TiN(111), with a full layer of O in the places of the next N, surface Ti atom (bonded to 6 N; 3.4 Å below the surface's top heavy atom; one of 12 alike)
functional: r2SCAN+rVV10
remark: an idealized termination
Ti-N bond length (min): 2.10 Å
longest Ti–N bond length: 2.13 Å